Computed values

| compound | functional | remark | result |
|---|---|---|---|
| the reaction MoH(EtCp)* → MoH* + (EtCp)* on Mo(110) | harmonic transition-state theory on RPBE//rev-vdW-DF2 | the saddle has no imaginary mode on a rigid slab | log10 of the forward rate constant in s⁻¹ (200 °C) 9.9; log10 of the forward rate constant in s⁻¹ (300 °C) 10.5; log10 of the forward rate constant in s⁻¹ (400 °C) 10.8; log10 of the backward rate constant in s⁻¹ (300 °C, per site at unit coverages) 9.3 |
| CH3C(CH)CC(CH)CH3* + O* → CH3C(C)CC(CH)CH3* + OH* on Ru(10-11) | harmonic transition-state theory on r²SCAN+rVV10//rev-vdW-DF2 | the same calculation in rev-vdW-DF2 missed its lab check on barriers; close to its periodic image, so may depend on the cell's size | log10 of the forward rate constant in s⁻¹ (200 °C, per site at unit coverages) -0.4; log10 of the forward rate constant in s⁻¹ (300 °C, per site at unit coverages) 2.0; log10 of the forward rate constant in s⁻¹ (400 °C, per site at unit coverages) 3.7; log10 of the backward rate constant in s⁻¹ (300 °C, per site at unit coverages) 3.7 |